Computed values

HSE06 predicts that ordered BeZn0.5Hg0.5S2 [P-42m, #111] (biaxial ε_∥ = -0.5%, (001) plane) has a lowest optical phonon frequency at Γ (imaginary shown as negative) of 69.26 cm⁻¹. DD-RSH-CAM predicts that beryllium telluride (BeTe) [P-3m1, #164] has a calculated E_gap of 2.8 eV. When BeTe (F-43m) is measured, the band gap is 2.8 eV. PBEsol+D3(BJ) predicts that ordered Mg0.25Zn0.75Se [Pm, #6] has an electron effective mass m* of 0.12 m₀. HSE06 predicts that Al3 Cu4 Ti1 [P4/mmm, #123] has an electronic DOS in a window of about ±0.2 eV centered on the Fermi energy of 0.260 states/eV per atom, a G_VRH of 58.70 GPa, a modulus of elasticity (Hill average) of 152.3 GPa, an elastic stiffness coefficient c11 of 247.8 GPa, an elastic stiffness coefficient c12 of 39.41 GPa and an elastic stiffness coefficient c13 of 99.47 GPa. r2SCAN gives Hf1 Si1 Ta1 [Ima2, #46] (fixed HfZrSi cell) a lowest optical phonon frequency at Γ (imaginary shown as negative) of 90.99 cm⁻¹. HSE06+D3(BJ) gives Ge1 S1 Se1 [P2_1/c, #14] an average volume per atom of 25 Å³ per atom. vdW-DF-cx gives Sc2MnNbO7 [Cm] (remark: doubtful: it includes the strain energy of another functional's geometry) a formation energy per atom of -3.0 eV/atom. r2SCAN gives InGaAlAs3 [Pmm2] an electron effective mass m* of 0.07 m₀. r2SCAN gives ordered K0.5Rb0.5AlS2 [Pm, #6] (remark: doubtful: the cell and its end members may not have kept one structure) a mixing energy relative to RbAlS2 and KAlS2 in the Ama2 structure of 0.573 meV/atom. SevenNet-l3i5 (machine-learned potential) predicts that Hg2OTe [I-42d] (remark: doubtful: it relaxed to a cell whose proportions differ from the given one's by over 8%; without LO-TO splitting) has a highest Γ-point phonon frequency of 353 cm⁻¹. LDA gives SrGe4O9 [C2] (remark: doubtful: it includes the strain energy of another functional's geometry) a formation energy per atom of -2.2 eV/atom. PET-OMat-S (machine-learned potential) gives Al2 Co3 W1 [P4/mmm, #123] (biaxial ε_∥ = +1.5%, (001) plane) a lowest optical phonon frequency at Γ (imaginary shown as negative) of 121.0 cm⁻¹. r²SCAN+rVV10 gives Ge1 Mg1 O6 Y2 [R-3, #148] an electron effective mass m* of 2.42 m₀. HSE06 predicts that C1 N1 Si2 Zr4 [P-3m1, #164] (biaxial ε_∥ = -1.5%, (0001) plane) has an average volume per atom of 15 Å³ per atom. PBEsol predicts that V3Zn6Al2Ga [C2/m] (-2.25% biaxial strain in the (001) plane, other dimensions held) has a lowest optical phonon frequency at Γ (imaginary shown as negative) of 126.7 cm⁻¹. HSE06 predicts that Cr3 Ir2 Pt1 Zr6 [Cmmm, #65] has a calculated E_gap of 0.0 eV. r2SCAN gives BaTe3 [Cmcm] (remark: without LO-TO splitting) a highest Γ-point phonon frequency of 188 cm⁻¹. EAM (force field) predicts that Au3 Ti2 [C2/m, #12] (remark: without LO-TO splitting) has a highest Γ-point phonon frequency of 223 cm⁻¹. r2SCAN gives BaInSb [P3m1] a calculated direct gap E_g,dir of 0.778 eV. r2SCAN gives Mo4 Ru3 W1 [P4/mmm, #123] a density of 11.99 g/cm3, an average nearest-neighbor distance of 2.684 Å, a cell parameter a of 3.200 Å, a c-axis length of 11.78 Å and an average Mo-site bond length (first coordination sphere) of 2.818 Å. r²SCANh predicts that As1 Cd4 P2 Rb1 [R-3m, #166] (biaxial ε_∥ = +1%, (0001) plane) has a calculated direct gap E_g,dir of 0.659 eV, an E_strained − E_unstrained of 1.817 meV/atom and an average in-plane stress (tensile positive) of 1.101 GPa. LDA predicts that LaAuSi2 [R-3m] (on the lattice of LaRhSi2) has an electronic DOS in a window of about ±0.2 eV centered on the Fermi energy of 0.179 states/eV per atom and an average Fermi velocity of 4.920 10⁵ m/s. HISS gives ordered Sn0.5Ge0.5Te0.75Se1.25 [P1, #1] a calculated E_gap of 1.3 eV. PET-OMat-S (machine-learned potential) gives Ag1 Zn2 [P-3m1, #164] a G_VRH of 11.15 GPa, a modulus of elasticity (Hill average) of 31.89 GPa, an elastic stiffness coefficient c11 of 97.11 GPa, an elastic stiffness coefficient c12 of 73.60 GPa, an elastic stiffness coefficient c13 of 49.78 GPa and an elastic stiffness coefficient c33 of 143.8 GPa.